DFT results

r2SCAN+rVV10 predicts that the reaction O-Mn(iPr-amd)* + NH3 → O-Mn(NH2)* + HiPr-amd (co-reactant's ligand exchange; following O-H* + Mn(iPr-amd)2 → O-Mn(iPr-amd)* + HiPr-amd; the grafted Mn is bonded to one O and one OH of the surface; iPr-amd = N,N'-diisopropylacetamidinato) on silanol-terminated SiO2(101) in the α-cristobalite structure, α_OH = 4.9 OH/nm² (single silanols only) (1.63 nm² cell) has a Bader charge on the reacting Mn atom in the transition state of 1.45 e and a Bader charge on the reacting H atom in the transition state of 0.51 e.